Computed values

YScInN3 (space group P3m1), +3.6% shear deformation between [11-20] and [0001] by PET-OMat-S (machine-learned potential) → strain-induced change in total energy 4.018 meV/atom, τ 2.748 GPa
MgCdSTe (space group R3m), +1% (11-20) biaxial strain, out-of-plane dimension fixed by CHGNet 0.3.0 (machine-learned potential) → strain-induced change in total energy 2.121 meV/atom, direction-averaged in-plane stress σ_ip (positive for tension) 1.041 GPa
AlBN2 (space group R3m), biaxially strained by +2% in the (0001) plane by PBE → strain-induced change in total energy 11.07 meV/atom, direction-averaged in-plane stress σ_ip (positive for tension) 10.24 GPa
4H-ZnS (space group P63mc), +3% biaxial strain in the (0001) plane, other dimensions held by CHGNet 0.3.0+D3(BJ) (machine-learned potential) → strain-induced change in total energy 18.90 meV/atom, direction-averaged in-plane stress σ_ip (positive for tension) 4.595 GPa
WMoS2Se2 (space group P-6m2), biaxially strained by +1.2% in the (0001) plane by GFN1-xTB (tight binding) (remark: doubtful: it relaxed to a cell whose proportions differ from the given one's by over 8%) → strain-induced change in total energy 3.087 meV/atom, direction-averaged in-plane stress σ_ip (positive for tension) 2.240 GPa
HfZrTe2Se2, sheet, -0.8% biaxial strain in its plane by PET-MAD-S 1.6 (machine-learned potential) → strain-induced change in total energy 1.251 meV/atom, mean normal membrane stress (tension positive) -0.587 N/m
Pt (space group Fm-3m), biaxially strained by -1% in the (001) plane by MEAM (force field) → strain-induced change in total energy 2.526 meV/atom, direction-averaged in-plane stress σ_ip (positive for tension) -2.768 GPa
Cu4InAu3Sn4 (space group P4mm), +1.6% biaxial strain in the (001) plane by PBE (remark: doubtful) → strain-induced change in total energy 3.221 meV/atom
CaCeZr2O7 (space group Imma), -1.5% biaxial strain in the (100) plane by MACE-MPA-0 (machine-learned potential) → strain-induced change in total energy 5.321 meV/atom, direction-averaged in-plane stress σ_ip (positive for tension) -4.157 GPa
NiZnTi2O6 (space group R3), -2% [1-100] uniaxial strain by SevenNet-0 (machine-learned potential) → strain-induced change in total energy 2.316 meV/atom, uniaxial stress (tension positive) -3.544 GPa
ordered Cd0.5Zn0.5S (space group P3m1), biaxially strained by -1% in the (0001) plane by WC → strain-induced change in total energy 1.760 meV/atom, direction-averaged in-plane stress σ_ip (positive for tension) -1.165 GPa
wurtzite GaAs (space group P63mc), biaxially strained by +2.4% in the (0001) plane by r2SCAN → strain-induced change in total energy 13.66 meV/atom, direction-averaged in-plane stress σ_ip (positive for tension) 3.826 GPa
ordered Ge0.625Si0.375 (space group P3m1), biaxially strained by +1% in the (0001) plane by PET-OMat-S (machine-learned potential) → strain-induced change in total energy 2.370 meV/atom, direction-averaged in-plane stress σ_ip (positive for tension) 1.659 GPa
Sc4In3N7 (space group R-3m), -2% biaxial strain in the (0001) plane by PET-OMAD-S (machine-learned potential) → strain-induced change in total energy 13.08 meV/atom, direction-averaged in-plane stress σ_ip (positive for tension) -9.130 GPa
Cu2CdSnTe2S2 (space group Fmm2), +3% biaxial strain in the (001) plane by SevenNet-l3i5 (machine-learned potential) → strain-induced change in total energy 6.591 meV/atom, direction-averaged in-plane stress σ_ip (positive for tension) 1.337 GPa
PbVO3 (space group P4mm), +0.8% biaxial strain in the (110) plane by PET-OMat-S (machine-learned potential) → strain-induced change in total energy 0.789 meV/atom, direction-averaged in-plane stress σ_ip (positive for tension) 1.059 GPa